First-principles data

Within LAK with a full core hole on r2SCAN geometries, an O atom (neighbours Ga at 1.88 Å (which has 5 O), In at 2.01 Å (4 O), In at 2.09 Å (6 O)) in amorphous InGaO_x (In/Ga = 1/5) (quenched, defect-free, sample ID 7, 1 eV broadening applied, energy calibrant: measured ZnO peak) (remark: such values missed their lab check; a learned potential made the glass) is found to have a peak energy of the O K-edge absorption (5th of 6 peaks) of 541.8 eV and a peak energy of the O K-edge absorption (6th of 6 peaks) of 546.4 eV.